Simulation summary

Formula, System, Functional, Remark, Result
"amorphous Si3N4 with 4.3 NH2 and 4.3 NH per nm², carrying the product of N-H* + MoO2(acac)2 → N-MoO2(acac)* + Hacac", "reaction MoO2(acac)* + H2 → MoHO(OH)(acac)*, 2.33 nm² cell", r2SCAN+rVV10, one patch of a glass that a learned potential made; the precursor's own reaction is doubtful; the reference surface relaxed to a lower form; the slab has a lower form, H-O distance at the transition state (a bond that the reaction forms) 1.25 Å; Mo-H distance at the transition state (a bond that the reaction forms) 1.95 Å; H-H distance at the transition state (a bond that the reaction breaks) 1.05 Å; lower bound on the transition state's imaginary frequency 1457 cm-1
non-crystalline HfO2 with 6.7 surface OH groups per square nanometer, "reaction OH* + OctSH → C8H17S* + H2O (OctSH = 1-octanethiol), 2.39 nm² cell", r2SCAN+rVV10, one patch of a glass that a learned potential made, H-O distance at the transition state (a bond that the reaction forms) 1.31 Å; Hf-S distance at the transition state (a bond that the reaction forms) 2.83 Å; S-H distance at the transition state (a bond that the reaction breaks) 1.59 Å; Hf-O distance at the transition state (a bond that the reaction breaks) 2.22 Å; lower bound on the transition state's imaginary frequency 765 cm-1; zero-point correction to the transition-state energy (relative to the separated reactants) -0.02 eV